{"formula": "clean (100)-oriented TiN surface", "case": "H2 adsorbed on a full inhibitor layer of acetic acid (bound by AcOH → C2H3O2* + ½ H2; 5.6 per nm²), simulation cell cross-section 1.78 nm²", "xc": "transition-state theory on optB88-vdW//r2SCAN+rVV10", "remark": "r2SCAN+rVV10 missed its lab check on layers' densities and losses", "log10 of the rate constant of molecular desorption in s⁻¹ (450 °C)": 13.2}
{"formula": "OH-terminated amorphous SiO2 (4.1 OH nm⁻²)", "case": "tris(tert-butoxy)(hydroxy)silane adsorbed on a full inhibitor layer of (dimethylamino)trimethylsilane (bound by SiMe3(NMe2) + H* → SiC3H9* + C2H7N; 2.8 per nm²), simulation cell cross-section 1.45 nm²", "xc": "transition-state theory on ωB97M-V//r2SCAN+rVV10", "remark": "not checked against measurements; one patch of a glass that a learned potential made; the slab has a lower form; with estimated vibrations", "log10 of the rate constant of molecular desorption in s⁻¹ (150 °C)": 11.1, "log10 of the rate constant of molecular desorption in s⁻¹ (250 °C)": 12.7}